Calculated properties

## Mo (#229), silver on a lattice site (Ag_Mo)
RPBE results
remark: the same calculation in PBEsol missed its lab check
relaxation volume ΔV_rel: 1.8 Å^3
formation energy sensitivity to equibiaxial tensile strain in the (110) plane, ∂E_form/∂ε: -30 meV/%
dE_f/dε (uniaxial stress ∥ [100], tensile ε > 0): -14 meV/%

## baddeleyite (ZrO2), tin interstitial defect (Sn_i), at the lowest point of the migration energy curve
DFT (r2SCAN) results
remark: a rival form or path lies close; not checked against measurements
relaxation volume of the defect with charge 0: 20.7 Å^3

## zinc-blende BN, boron monovacancy (V_B), most stable geometry for each charge state
hybrid DFT (HSE06) results
remark: not checked against measurements
Ω_rel for q = -2 with E_F at the valence-band maximum: 2.6 Å^3
relaxation volume of the defect with charge -2, electron chemical potential at the CBM: 1.5 Å^3
dE_f/dε_∥ ((001) biaxial strain, tension positive, charge state -2, E_F = E_VBM): -100 meV/%
strain derivative of the defect formation energy for uniaxial stress along [110] (tensile strain positive), charge state -2, E_F at the VBM, minimum over defect orientations: -81 meV/%
max. dE_f/dε over orientations (uniaxial stress ∥ [110], tensile ε > 0, q = -2, E_F = E_VBM): -20 meV/%

## Ir (#225), iodine interstitial defect (I_i), energetically preferred site, I with 6 neighboring Ir
DFT (r2SCAN) results
remark: rough, from a coarse k-mesh
relaxation volume ΔV_rel: 35.2 Å^3